Calculated properties

Crystal  Space group  Case  Functional  Remark  ΔE_f [eV]
scandium zinc gallium oxide ScZn3GaO6  R3m, #160  neutral O monovacancy (site 1 of 6), 33-atom supercell, referenced to the pure elements  r2SCAN meta-GGA  -  4.5
ordered Ta5Ge2.5Si0.5  F222, #22  neutral Ge monovacancy (10-fold site), 32-atom supercell, referenced to the pure elements  HSE06 hybrid DFT  doubtful: it includes the strain energy of another functional's geometry  3.9
SrAuZn2Ga  I4mm  neutral Au-on-Zn antisite, 25-atom cell, from the pure elements  DFT (PBEsol)  -  -0.3
barium gallium silicide Ba2Ga3Si  Fmmm, #69  neutral Ga monovacancy (site 1 of 2), 24-atom supercell, referenced to the pure elements  r2SCAN meta-GGA  -  2.0